tetragonal PdLa2BaO5 (space group No. 127) was studied in DFT-r2SCAN, where its optical transition energy (median) equals 7.403 eV.

hexagonal Xe (xenon) (space group No. 194) was studied in HSE06+BSE, where its optical transition energy (median) equals 8.268 eV.

Within DFT-r2SCAN, Al3BNP3 (space group Cm) (+2% biaxial strain in the (010) plane) is found to have an optical transition energy (median) of 5.264 eV, a ΔE vs. the undeformed cell of 9.754 meV/atom and an average in-plane stress (tensile positive) of 4.924 GPa.

chalcopyrite cadmium germanium diphosphide (space group No. 122) (biaxial ε_∥ = +1.6%, (110) plane) was studied in DFT-PBEsol, where its optical transition energy (median) equals 3.367 eV, its ΔE vs. the undeformed cell equals 4.844 meV/atom and its average in-plane stress (tensile positive) equals 2.232 GPa.

Within SCAN, tetragonal InTe (space group I4/mcm) (+1.6% uniaxial strain along [001]) is found to have an optical transition energy (median) of 3.160 eV.

Within MN15-L, BaBi2Ta2O9 (space group I4/mmm) is found to have an optical transition energy (median) of 7.291 eV.

orthorhombic PbSrPI (space group No. 25) (in the unit cell of SrPbPBr) was studied in rVV10, where its optical transition energy (median) equals 3.391 eV.

Within DFT-r2SCAN, monoclinic WLi8Se3O16 (space group No. 3) is found to have an optical transition energy (median) of 9.679 eV.

Within rev-vdW-DF2, orthorhombic HfO3 (space group No. 63) (+1% biaxial (010) strain at constant perpendicular cell length) is found to have an optical transition energy (median) of 9.036 eV, a ΔE vs. the undeformed cell of 2.100 meV/atom and an average in-plane stress (tensile positive) of 3.360 GPa.

Within DFT-PBEsol, rhombohedral TaBiBa2O6 (under 6 GPa) is found to have an optical transition energy (median) of 6.708 eV.

Within DFT-PBEsol, Lu2NbVO8 (space group C2) (at 4.5 GPa) is found to have an optical transition energy (median) of 7.014 eV.

hexagonal InYCO (space group No. 186) was studied in HSE06+BSE, where its optical transition energy (median) equals 4.809 eV.

monoclinic Pb6S2SeTe3 (space group No. 12) (biaxial ε_∥ = +0.75%, (001) plane) was studied in DFT-r2SCAN, where its optical transition energy (median) equals 2.607 eV, its ΔE vs. the undeformed cell equals 0.741 meV/atom and its average in-plane stress (tensile positive) equals 0.516 GPa.

Within mBJ, Ga2AlB2N5 (space group Imm2) is found to have an optical transition energy (median) of 10.57 eV.

Within PBE0, Zn2Cd2S2SeTe (space group Fmm2) is found to have an optical transition energy (median) of 6.954 eV.

Within mBEEF, wurtz-stannite Ag2HgGeS4 (space group Pmn21) is found to have an optical transition energy (median) of 5.156 eV.

α-tellurium(IV) oxide (space group No. 92) was studied in DFT-PBEsol, where its optical transition energy (median) equals 5.526 eV.

cubic perovskite potassium cadmium trifluoride (in the unit cell of RbCdF3) was studied in DFT-r2SCAN, where its optical transition energy (median) equals 14.03 eV.

monoclinic Sn3GeTe4 (space group No. 13) (-1.5% uniaxial strain parallel to [001]) was studied in DFT-r2SCAN, where its optical transition energy (median) equals 1.518 eV, its ΔE vs. the undeformed cell equals 1.438 meV/atom and its uniaxial stress (tension positive) equals -0.896 GPa.

Within TM, cubic AgAlKFrCl6 (space group No. 216) is found to have an optical transition energy (median) of 9.374 eV.

chalcopyrite magnesium silicon arsenide (biaxial ε_∥ = -3%, (100) plane) was studied in SCAN, where its optical transition energy (median) equals 4.604 eV, its ΔE vs. the undeformed cell equals 13.99 meV/atom and its average in-plane stress (tensile positive) equals -3.279 GPa.

Within HLE17, tetragonal Al5P2As3 (space group No. 119) is found to have an optical transition energy (median) of 5.320 eV.

Within DFT-PBEsol, rhombohedral TiZrMg2O6 (space group No. 146) (biaxial ε_∥ = +1%, (11-20) plane) is found to have an optical transition energy (median) of 7.016 eV, a ΔE vs. the undeformed cell of 1.749 meV/atom and an average in-plane stress (tensile positive) of 2.839 GPa.

Within DFT (LDA), cinnabar-type mercuric selenide (space group No. 154) is found to have an optical transition energy (median) of 3.160 eV.

monoclinic AlGa3N2P2 (space group No. 6) was studied in r²SCAN+D3(BJ), where its optical transition energy (median) equals 5.649 eV.

Within DFT-r2SCAN, monoclinic Ta2O5 (tantalum(V) oxide) (space group No. 12) (under 3 GPa) is found to have an optical transition energy (median) of 7.361 eV.

Within r²SCAN+D3(BJ), α-carbon monoxide (-1.2% uniaxial strain parallel to [001]) is found to have an optical transition energy (median) of 10.90 eV, a ΔE vs. the undeformed cell of 0.002 meV/atom and a uniaxial stress (tension positive) of -0.001 GPa.

Within HLE17, FeO4 (space group C2/c) (at 1.5 GPa) is found to have an optical transition energy (median) of 1.997 eV.

Within r²SCAN+rVV10, PbMgSe2 (space group Pmmn) is found to have an optical transition energy (median) of 3.682 eV.

rhombohedral Al5In2Sb6As (space group No. 160) was studied in DFT-r2SCAN, where its optical transition energy (median) equals 3.819 eV.

Within HSE06+BSE, Al4CO4 (space group Cmc21) (+1% uniaxial strain along [100], other dimensions held) is found to have an optical transition energy (median) of 8.446 eV.

monoclinic TiCs2F2Cl4 (space group No. 12) was studied in DFT-r2SCAN, where its optical transition energy (median) equals 9.516 eV.